gas-phase reaction Pt(CO)3 → Pt(CO)2 + CO; a collision-limit estimate on ωB97M(2)//PBE0-D3(BJ) (remark: not checked against measurements); log10 of an upper bound on the high-pressure rate constant in s⁻¹ (200 °C) 8.0; log10 of an upper bound on the high-pressure rate constant in s⁻¹ (300 °C) 9.7; log10 of an upper bound on the high-pressure rate constant in s⁻¹ (400 °C) 10.8
gas-phase reaction SiH3(OEt) → SiH2(OEt) + H; a collision-limit estimate on CCSD(T)//PBE0-D3(BJ) (remark: not checked against measurements); log10 of an upper bound on the high-pressure rate constant in s⁻¹ (200 °C) -25.7; log10 of an upper bound on the high-pressure rate constant in s⁻¹ (300 °C) -18.2; log10 of an upper bound on the high-pressure rate constant in s⁻¹ (400 °C) -13.0
gas-phase reaction Zn(SiH3)Cl → ZnCl + SiH3; a collision-limit estimate on ωB97M-V//PBE0-D3(BJ) (remark: not checked against measurements); log10 of an upper bound on the high-pressure rate constant in s⁻¹ (200 °C) -15.7; log10 of an upper bound on the high-pressure rate constant in s⁻¹ (300 °C) -9.8; log10 of an upper bound on the high-pressure rate constant in s⁻¹ (400 °C) -5.7
the gas-phase reaction TaH3 → TaH2 + H; a collision-limit estimate on ωB97M-V//PBE0-D3(BJ) (remark: not checked against measurements; spin-orbit coupling is treated only roughly); log10 of an upper bound on the high-pressure rate constant in s⁻¹ (200 °C) -18.2; log10 of an upper bound on the high-pressure rate constant in s⁻¹ (300 °C) -12.2; log10 of an upper bound on the high-pressure rate constant in s⁻¹ (400 °C) -8.0